Computed values

formula & system & theory & remark & result \\
\hline
As-doped SnO$_{2}$ (P42/mnm, 2.08% of Sn sites substituted, 5.7×10²⁰ cm⁻³) & periodic array of neutral dopants, at the undoped r2SCAN lattice, no spin-orbit coupling & r²SCAN & not checked against measurements & E$_{F}$ − E$_{CBM}$ 0.857 eV \\
anatase TiO$_{2}$ (I41/amd) with Sb/(Sb+Ti) = 6.25% (1.8×10²¹ cm⁻³) & periodic array of neutral dopants, at the undoped r2SCAN lattice, no spin-orbit coupling & HSE06 on r²SCAN geometries & not checked against measurements & rigid-band Fermi level above the CBM of the pristine host at the same electron density 0.495 eV; N(E$_{F}$) of the undoped host with rigid bands filled to the same electron concentration 7.6e+21 per eV per cm³ \\
GaAlAs2 (P-4m2) with Se on 6.25% of the As sites (1.4×10²¹ cm⁻³) & ordered alloy, periodic array of neutral dopants, at the undoped r2SCAN lattice, no spin-orbit coupling & LAK on r²SCAN geometries & not checked against measurements & rigid-band Fermi level above the CBM of the pristine host at the same electron density 0.498 eV; N(E$_{F}$) of the undoped host with rigid bands filled to the same electron concentration 7.5e+21 per eV per cm³ \\
InN:Te (P6₃mc) with [Te] = 8.9×10²⁰ cm⁻³ (2.78% of N sites) & periodic array of neutral dopants, at the undoped r2SCAN lattice, no spin-orbit coupling & r²SCAN & not checked against measurements & Fermi level relative to the conduction band minimum of the undoped host at the same electron concentration with a jellium background 1.585 eV \\
GaAlAs$_{2}$:S (P-4m2, [S] = 6.8×10²⁰ cm⁻³, 3.12% of As sites) & ordered alloy, periodic array of neutral dopants, at the undoped r2SCAN lattice, no spin-orbit coupling & HSE06 on r²SCAN geometries & not checked against measurements; the sampled k-points may miss some valleys & Fermi level relative to the conduction band minimum of the undoped host at the same electron concentration with a jellium background 0.395 eV \\
cubic ZnS (F-43m) doped with Al on 6.25% of the Zn sites (1.6×10²¹ cm⁻³) & periodic array of neutral dopants, at the undoped r2SCAN lattice, no spin-orbit coupling & HSE06 on r²SCAN geometries & not checked against measurements & rigid-band Fermi level above the CBM of the pristine host at the same electron density 1.219 eV; N(E$_{F}$) of the undoped host with rigid bands filled to the same electron concentration 6.5e+21 per eV per cm³ \\
Al_Cd-doped wurtzite CdSe (P63mc, 2.78% of Cd sites, 4.9×10²⁰ cm⁻³) & periodic array of neutral dopants, at the undoped r2SCAN+rVV10 lattice, no spin-orbit coupling & TASK on r²SCAN geometries & not checked against measurements & rigid-band Fermi level above the CBM of the pristine host at the same electron density 0.955 eV; N(E$_{F}$) of the undoped host with rigid bands filled to the same electron concentration 1.1e+21 per eV per cm³ \\
ZnO (space group P63mc) doped with 1.2×10²¹ cm⁻³ P (2.78% of the Zn sublattice) & periodic array of neutral dopants, at the undoped r2SCAN lattice, site symmetry m, no spin-orbit coupling & HSE06 on r²SCAN geometries & not checked against measurements; another form is close in energy, and other methods may prefer it & rigid-band Fermi level above the CBM of the pristine host at the same electron density 1.175 eV; N(E$_{F}$) of the undoped host with rigid bands filled to the same electron concentration 1.9e+21 per eV per cm³ \\
BAs:S (F-43m, N_S = 5.7×10²⁰ cm⁻³, 1.56% of As sites) & periodic array of neutral dopants, at the undoped r2SCAN lattice, no spin-orbit coupling & HSE06 on r²SCAN geometries & not checked against measurements & Fermi level relative to the conduction band minimum of the undoped host at the same electron concentration with a jellium background 0.206 eV \\
cubic ZnS (F-43m) doped with Cl on 6.25% of the S sites (1.6×10²¹ cm⁻³) & periodic array of neutral dopants, at the undoped r2SCAN lattice, no spin-orbit coupling & LAK on r²SCAN geometries & not checked against measurements & rigid-band Fermi level above the CBM of the pristine host at the same electron density 1.079 eV; N(E$_{F}$) of the undoped host with rigid bands filled to the same electron concentration 8.2e+21 per eV per cm³ \\
cubic SrTiO$_{3}$ (Pm-3m) doped with La on 12.5% of the Sr sites (2.1×10²¹ cm⁻³) & periodic array of neutral dopants, at the undoped r2SCAN lattice, no spin-orbit coupling & r²SCAN & not checked against measurements; forms that distort the whole host were lower & Fermi level relative to the conduction band minimum of the undoped host at the same electron concentration with a jellium background 0.227 eV \\
InAlP$_{2}$:Si (P-4m2, [Si] = 3.4×10²⁰ cm⁻³, 3.12% of In sites) & ordered alloy, periodic array of neutral dopants, at the undoped r2SCAN lattice, no spin-orbit coupling & r²SCAN & not checked against measurements & rigid-band Fermi level above the CBM of the pristine host at the same electron density 0.182 eV; N(E$_{F}$) of the undoped host with rigid bands filled to the same electron concentration 3.5e+21 per eV per cm³ \\